Computed values

[B3LYP-D4/C-PCM] aqueous cleavage of the Si-O bond of Si(OH)2-O in the ring Si(OH)2O(Si(OH)2O)3 (a cluster model of SiO2) by acid hydrolysis with H3O⁺, associative pathway, 3 additional explicit waters, etchant concentration 1 mol/L (remark: this method missed its lab check; probably too high, as the hydronium must stay beside the bond): Gibbs energy rise at 25 °C (between the two points that set ωB97M-V's barrier) = 75.1 kJ/mol
[B3LYP-D4/C-PCM] the aqueous cleavage of the P-O bond of PO(OH)2-OPO(OH)2 (a cluster model of phosphosilicate glass) by acid hydrolysis with H3O⁺, 3 further explicit waters, etchant at 1 mol/L, associative path (remark: this method missed its lab check; probably too high, as the hydronium must stay beside the bond): Gibbs energy rise at 25 °C (between the two points that set ωB97M-V's barrier) = 103.1 kJ/mol
[B3LYP-D4/C-PCM] the aqueous cleavage of the Si-N bond of Si(NHSiH3)(NH2)2-NHSiH3 (a cluster model of silicon nitride) by HF with H3O⁺, 3 further explicit waters, etchant at 1 mol/L, its parts already together, associative path (remark: this method missed its lab check; probably overstates the barrier, as another protonated group would leave first; ωB97M-V's Si-N barriers are far below those from measured etch rates): Gibbs energy rise at 25 °C (between the two points that set ωB97M-V's barrier) = 62.4 kJ/mol
[B3LYP-D4/C-PCM] rupture of the Si–O bond of Si(OSiH3)2F-OSiH3 (a molecular model of SiO2) by H2PO4⁻-assisted water attack in aqueous medium, associative pathway, 3 additional explicit waters, etchant concentration 1 mol/L (remark: this method missed its lab check): Gibbs energy rise at 25 °C (between the two points that set ωB97M-V's barrier) = 53.4 kJ/mol
[B3LYP-D4/C-PCM] oxidation of the Ge–Ge bond in the germanium cluster model Ge(GeH3)3–GeH3 by HO2⁻ in aqueous solution, stepwise oxidation mechanism, 3 additional explicit waters, etchant concentration 1 mol/L (remark: this method missed its lab check; ωB97M-V's barriers for Ge and SiGe are far above those from measured etch rates): Gibbs energy rise at 25 °C (between the two points that set ωB97M-V's barrier) = 110.9 kJ/mol
[B3LYP-D4/C-PCM] silicon nitride wet-etch step in which H2O cleaves the Si-N bond of the model cluster Si(NH2)2F-NHSiH3 in aqueous solution, in neat water with 4 additional explicit waters, associative route (remark: this method missed its lab check; ωB97M-V's Si-N barriers are far below those from measured etch rates): Gibbs energy rise at 25 °C (between the two points that set ωB97M-V's barrier) = 58.1 kJ/mol
[B3LYP-D4/C-PCM] aqueous cleavage of the Si-O bond of Si(OH)2-O in the ring Si(OH)2O(SiH2O)4 (a cluster model of SiO2) by water, in neat water with 3 additional explicit waters, associative route (remark: this method missed its lab check): Gibbs energy rise at 25 °C (between the two points that set ωB97M-V's barrier) = 85.2 kJ/mol
[B3LYP-D4/C-PCM] cleavage of the Si–N bond by aqueous HF2⁻ in the Si(CH3)2(NH2)-NHSiH3 cluster model of SiCN, associative pathway, 3 additional explicit waters, etchant concentration 1 mol/L (remark: this method missed its lab check; probably overstates the barrier, as another protonated group would leave first; ωB97M-V's Si-N barriers are far below those from measured etch rates): Gibbs energy rise at 25 °C (between the two points that set ωB97M-V's barrier) = 64.2 kJ/mol
[B3LYP-D4/C-PCM] Zn-O bond cleavage in Zn(OH)(H2O)2-OZn(OH)(H2O)2 (a cluster model for In, Ga, Zn or Sn oxides such as IGZO or ITO) by aqueous NH3, extra explicit waters: 3, etchant: 1 M, path: new group binds to the metal first (remark: this method missed its lab check; the metal has fewer neighbors than in many solids, so may react far more easily than its film; the metal may hold too few waters; ωB97M-V's barriers on metals are below measured ones; forms with a further bridge, which can be much lower, were left out): Gibbs energy rise at 25 °C (between the two points that set ωB97M-V's barrier) = 40.4 kJ/mol
[B3LYP-D4/C-PCM] cleavage of the Ge–O bond of GeH3-OH by HF in the presence of H3O⁺ in water, 3 additional explicit water molecules, 1 M preassociated etchant, associative pathway (remark: this method missed its lab check; rough, as its top isn't a saddle): Gibbs energy rise at 25 °C (between the two points that set ωB97M-V's barrier) = 8.0 kJ/mol
[B3LYP-D4/C-PCM] Si-N bond scission by aqueous HF in Si(NHSiH3)2(OH)-NHSiH3 (a model cluster for Si3N4), associative pathway, 3 additional explicit waters, etchant concentration 1 mol/L (remark: this method missed its lab check; ωB97M-V's Si-N barriers are far below those from measured etch rates): Gibbs energy rise at 25 °C (between the two points that set ωB97M-V's barrier) = 55.9 kJ/mol
[B3LYP-D4/C-PCM] F⁻-mediated splitting of Zr(OH)2F-OZr(OH)3 (ZrO2 model cluster) at its Zr–O bond under aqueous conditions, extra explicit waters: 3, etchant: 1 M, path: new group binds to the metal first (remark: this method missed its lab check; the metal has fewer neighbors than in many solids, so may react far more easily than its film; the metal may hold too few waters; ωB97M-V's barriers on metals are below measured ones; forms with a further bridge, which can be much lower, were left out): Gibbs energy rise at 25 °C (between the two points that set ωB97M-V's barrier) = 55.9 kJ/mol
[B3LYP-D4/C-PCM] the aqueous oxidation of the Si-Ge bond of Si(GeH3)(OH)2-GeH3 (a cluster model of SiGe) by H2O2 with NH3, 3 further explicit waters, etchant at 1 mol/L, its parts already together, multistep oxidation (remark: this method missed its lab check; ωB97M-V's barriers for Ge and SiGe are far above those from measured etch rates): Gibbs energy rise at 25 °C (between the two points that set ωB97M-V's barrier) = 39.7 kJ/mol
[B3LYP-D4/C-PCM] aqueous cleavage of the Si-Si bond of SiH-Si across the dimer of a nine-atom cage cut from Si(100) and capped with H (a cluster model of silicon) by HF, reactants plus 3 explicit H2O, etchant conc. 1 M, direct non-adduct route (remark: this method missed its lab check; rough, as its top isn't a saddle): Gibbs energy rise at 25 °C (between the two points that set ωB97M-V's barrier) = 112.0 kJ/mol
[B3LYP-D4/C-PCM] breaking in water of the tungsten–oxygen bond of WO2(OH)-OWO2OH, a cluster mimicking WO3, by NH2OH binding through its own oxygen, extra explicit waters: 3, etchant: 1 M, path: new group binds to the metal first (remark: this method missed its lab check; rough, as its top isn't a saddle; B3LYP-D4 and ωB97M-V disagree, so the saddle may be misplaced; the metal has fewer neighbors than in many solids, so may react far more easily than its film; the metal may hold too few waters; ωB97M-V's barriers on metals are below measured ones; forms with a further bridge, which can be much lower, were left out): Gibbs energy rise at 25 °C (between the two points that set ωB97M-V's barrier) = 37.9 kJ/mol
[B3LYP-D4/C-PCM] NH3-promoted aqueous-phase hydrolysis of the Si-O linkage in the Si(OSiH3)F2-OSiH3 cluster representing SiO2, associative pathway, 3 additional explicit waters, etchant concentration 1 mol/L (remark: this method missed its lab check): Gibbs energy rise at 25 °C (between the two points that set ωB97M-V's barrier) = 53.6 kJ/mol
[B3LYP-D4/C-PCM] cleavage of the Si–H bond in SiH2(SiH3)-H (Si cluster model) by aqueous OH⁻, associative pathway, 3 additional explicit waters, etchant concentration 1 mol/L (remark: this method missed its lab check): Gibbs energy rise at 25 °C (between the two points that set ωB97M-V's barrier) = 89.1 kJ/mol
[B3LYP-D4/C-PCM] aqueous oxidation of the Si-Si bond of Si(SiH3)(SnH3)(OH)-SiH3 (a cluster model of SiGeSn) by peracetic acid, stepwise oxidation mechanism, 3 additional explicit waters, etchant concentration 1 mol/L (remark: this method missed its lab check): Gibbs energy rise at 25 °C (between the two points that set ωB97M-V's barrier) = 70.6 kJ/mol
[B3LYP-D4/C-PCM] Ge-H hydrolysis of GeH(GeH3)2-H by H2O (Ge cluster model, aqueous), 3 additional explicit water molecules, pure water, direct pathway without an adduct (remark: this method missed its lab check; ωB97M-V's barriers for Ge and SiGe are far above those from measured etch rates): Gibbs energy rise at 25 °C (between the two points that set ωB97M-V's barrier) = 190.2 kJ/mol
[B3LYP-D4/C-PCM] the aqueous cleavage of the V-O bond of VO(OH)2-OVO(OH)2 (a cluster model of V2O5) by F⁻, 3 further explicit waters, etchant at 1 mol/L, a path on which the metal first binds the new group (remark: this method missed its lab check; the metal has fewer neighbors than in many solids, so may react far more easily than its film; the metal may hold too few waters; ωB97M-V's barriers on metals are below measured ones; forms with a further bridge, which can be much lower, were left out): Gibbs energy rise at 25 °C (between the two points that set ωB97M-V's barrier) = 48.6 kJ/mol
[B3LYP-D4/C-PCM] the aqueous cleavage of the Si-O bond of Si(OH)2F-OSiH3 (a cluster model of SiO2) by HO2⁻ (keeping its O-O bond), 3 further explicit waters, etchant at 1 mol/L, associative path (remark: this method missed its lab check): Gibbs energy rise at 25 °C (between the two points that set ωB97M-V's barrier) = 75.2 kJ/mol
[B3LYP-D4/C-PCM] the aqueous cleavage of the Si-O bond of Si(OH)3-OSi(OH)3 (a cluster model of SiO2) by two HF, 3 further explicit waters, etchant at 1 mol/L, its parts already together, associative path (remark: this method missed its lab check): Gibbs energy rise at 25 °C (between the two points that set ωB97M-V's barrier) = 44.5 kJ/mol
[B3LYP-D4/C-PCM] cleavage of the Y–O bond by aqueous OH⁻ in the YCl2(H2O)-OY(OH)2(H2O) cluster model of Y2O3, 3 additional explicit water molecules, 1 M etchant, hydrolysis (remark: this method missed its lab check; rough, as its top isn't a saddle; the metal has fewer neighbors than in many solids, so may react far more easily than its film; the metal may hold too few waters; ωB97M-V's barriers on metals are below measured ones; forms with a further bridge, which can be much lower, were left out): Gibbs energy rise at 25 °C (between the two points that set ωB97M-V's barrier) = 45.7 kJ/mol
[B3LYP-D4/C-PCM] H3PO4-promoted aqueous-phase hydrolysis of the Si-Ge linkage in the SiH2(GeH3)-GeH3 cluster representing SiGe, reactants plus 3 explicit H2O, etchant conc. 1 M, direct non-adduct route (remark: this method missed its lab check; ωB97M-V's barriers for Ge and SiGe are far above those from measured etch rates): Gibbs energy rise at 25 °C (between the two points that set ωB97M-V's barrier) = 143.0 kJ/mol
[B3LYP-D4/C-PCM] cleavage of the Si–Ge bond by aqueous HF2⁻ in the SiH2F-GeH3 cluster model of SiGe, associative pathway, 3 additional explicit waters, etchant concentration 1 mol/L (remark: this method missed its lab check; ωB97M-V's barriers for Ge and SiGe are far above those from measured etch rates): Gibbs energy rise at 25 °C (between the two points that set ωB97M-V's barrier) = 71.7 kJ/mol
[B3LYP-D4/C-PCM] cleavage of the Si–O bond by aqueous NH2O⁻ in the Si(OH)F2-OSiH3 cluster model of SiO2, associative pathway, 3 additional explicit waters, etchant concentration 1 mol/L (remark: this method missed its lab check): Gibbs energy rise at 25 °C (between the two points that set ωB97M-V's barrier) = 74.5 kJ/mol
[B3LYP-D4/C-PCM] aqueous oxidation of the Si-H bond of Si(SiH3)(NH2)(OH)-H (a cluster model of silicon with nitrogen) by peracetic acid, stepwise oxidation mechanism, 3 additional explicit waters, etchant concentration 1 mol/L (remark: this method missed its lab check; probably overstates the barrier, as another protonated group would leave first): Gibbs energy rise at 25 °C (between the two points that set ωB97M-V's barrier) = 30.1 kJ/mol
[B3LYP-D4/C-PCM] aqueous-phase Cl2 oxidation of the SiH2(SiH3)-SiH3 cluster model of Si at its Si-Si bond, one-step oxidation, [etchant] = 1 M, 3 extra explicit H2O (remark: this method missed its lab check): Gibbs energy rise at 25 °C (between the two points that set ωB97M-V's barrier) = 91.1 kJ/mol
[B3LYP-D4/C-PCM] the aqueous cleavage of the Hf-O bond of Hf(OH)3-OZr(OH)3 (a cluster model of doped or mixed HfO2) by HF with H3O⁺, 3 further explicit waters, etchant at 1 mol/L, its parts already together, a path on which the metal first binds the new group (remark: this method missed its lab check; another path, with a much lower barrier, may be taken instead; the metal has fewer neighbors than in many solids, so may react far more easily than its film; the metal may hold too few waters; ωB97M-V's barriers on metals are below measured ones; forms with a further bridge, which can be much lower, were left out): Gibbs energy rise at 25 °C (between the two points that set ωB97M-V's barrier) = 62.1 kJ/mol
[B3LYP-D4/C-PCM] F⁻-mediated splitting of Si(NH2)3-CH2SiH3 (SiCN model cluster) at its Si–C bond under aqueous conditions, associative pathway, 3 additional explicit waters, etchant concentration 1 mol/L (remark: this method missed its lab check): Gibbs energy rise at 25 °C (between the two points that set ωB97M-V's barrier) = 170.6 kJ/mol
[B3LYP-D4/C-PCM] silicon nitride wet-etch step in which H2O cleaves the Si-N bond of the model cluster Si(NHSiH3)3-NH2 in aqueous solution, in neat water with 3 additional explicit waters, associative route (remark: this method missed its lab check; ωB97M-V's Si-N barriers are far below those from measured etch rates): Gibbs energy rise at 25 °C (between the two points that set ωB97M-V's barrier) = 85.2 kJ/mol
[B3LYP-D4/C-PCM] Ge–H bond scission by HF(aq) in the Ge(SiH3)2(OH)–H cluster model of SiGe, associative pathway, 3 additional explicit waters, etchant concentration 1 mol/L (remark: this method missed its lab check; ωB97M-V's barriers for Ge and SiGe are far above those from measured etch rates): Gibbs energy rise at 25 °C (between the two points that set ωB97M-V's barrier) = 124.9 kJ/mol